DFT results

When TiGaSb (Fdd2, #43) is calculated with PBEsol, the mean density of states in a window of roughly ±0.2 eV centred on E$_F$ is 0.385 states/eV per atom.

We ran PBE on TiNiAl$_2$ (I4/mmm, #139) (+4.5% axial strain in the [001] direction) and found that its unit-cell parameter a is 4.232 Å, its c-axis length is 6.364 Å, its volumetric mass density is 4.677 g/cc, its nearest-neighbor distance averaged over all atoms is 2.647 Å, its shortest Ti–neighbor distance in the first coordination shell is 2.647 Å and its longest Ti–X distance (X = first-shell neighbor) is 2.647 Å.

We ran PBE+D4 on Cd2STe (P3m1) and found that its average volume per atom is 29.7 Å³/atom.

We ran PBE on a two-dimensional crystal of Bi$_2$Se$_2$Te (strained +1.5% along both in-plane axes) and found that its ΔE vs. the undeformed cell is 2.837 meV atom⁻¹ and its average in-plane stress (tensile positive) is 1.060 N/m.